Calculated properties

r²SCAN+SOC run on RhAu2Bi4 (C2/m), neutral Rh-on-Au antisite (next to 2 Au and 6 Bi), 28-atom cell, from the pure elements (remark: doubtful: it includes the strain energy of another functional's geometry) finished: defect formation enthalpy ΔH_f = 0.16 eV
r2SCAN run on Be12Nb (I4/mmm), neutral missing beryllium atom (14-fold site), 52-atom cell, Nb-rich finished: defect formation enthalpy ΔH_f = 1.60 eV
LAK run on Ge3Sn2SiN8 (Pm), neutral silicon-on-germanium antisite (site 1 of 3), 28-atom cell, from the pure elements (remark: doubtful: it includes the strain energy of another functional's geometry) finished: defect formation enthalpy ΔH_f = -2.89 eV
PET-OMAD-S (machine-learned potential) run on Ca2RhPt3Sn4 (P-4m2), neutral missing calcium atom, 30-atom cell, from the pure elements finished: defect formation enthalpy ΔH_f = 3.15 eV